DFT results

Calculations on Ba4AlSi3 [#25] with DFT (r2SCAN) yield an elastic constant C11 of 72.2 GPa, an elastic constant C12 of 16.2 GPa, an elastic constant C13 of 12.8 GPa, an elastic constant C22 of 63.3 GPa, an elastic constant C23 of 23.5 GPa and an elastic constant C33 of 45.2 GPa.
Calculations on Cs2Cd3Cl8 [#12] with hybrid DFT (HSE06) yield a theoretical direct band gap of 5.11 eV and a theoretical E_gap with SO coupling of 5.03 eV.